Cu3Ba6N5 (space group P42mc) was studied in r²SCAN, where its rate of change of the band gap with pressure equals 14.8 meV/GPa, its calculated band gap volume deformation potential equals -0.81 eV, its calculated volume deformation potential of the minimum direct band gap equals -1.60 eV and its modulus of hydrostatic compression equals 54.3 GPa.
Within r²SCAN, delafossite RhAgO2 is found to have a rate of change of the band gap with pressure of 4.2 meV/GPa, a calculated band gap volume deformation potential of -0.68 eV, a calculated volume deformation potential of the minimum direct band gap of -0.74 eV and a modulus of hydrostatic compression of 160 GPa.
Within r2SCAN+rVV10, Rb2MnSiS4 (space group Fddd) is found to have a rate of change of the band gap with pressure of -63.8 meV/GPa, a calculated band gap volume deformation potential of 1.19 eV, a fractional change in magnetic moment per fractional change in volume of 0.00 and a modulus of hydrostatic compression of 18.7 GPa.
Within r²SCAN, PdCaF6 (space group R-3m) is found to have a rate of change of the band gap with pressure of 2.3 meV/GPa, a calculated band gap volume deformation potential of -0.16 eV, a calculated volume deformation potential of the minimum direct band gap of -0.56 eV and a modulus of hydrostatic compression of 68.4 GPa.
K2C2O4 (space group Pbam) was studied in r²SCAN, where its rate of change of the band gap with pressure equals -43.3 meV/GPa, its calculated band gap volume deformation potential equals 1.53 eV, its calculated volume deformation potential of the minimum direct band gap equals 1.53 eV and its modulus of hydrostatic compression equals 35.4 GPa.
CaSb10O10S6 (space group C2/c) was studied in r²SCAN, where its rate of change of the band gap with pressure equals -8.8 meV/GPa, its calculated band gap volume deformation potential equals 0.24 eV, its calculated volume deformation potential of the minimum direct band gap equals 0.37 eV and its modulus of hydrostatic compression equals 27.3 GPa.
IrAgCaF6 (space group P-31c) was studied in r²SCAN, where its rate of change of the band gap with pressure equals 8.5 meV/GPa, its calculated band gap volume deformation potential equals -0.23 eV, its calculated volume deformation potential of the minimum direct band gap equals -0.23 eV and its modulus of hydrostatic compression equals 27.3 GPa.
Within r2SCAN+rVV10, C16H12N2O6Zn (space group P-1) is found to have a rate of change of the band gap with pressure of 56.8 meV/GPa, a calculated band gap volume deformation potential of -1.11 eV, a calculated volume deformation potential of the minimum direct band gap of -1.24 eV and a modulus of hydrostatic compression of 19.5 GPa.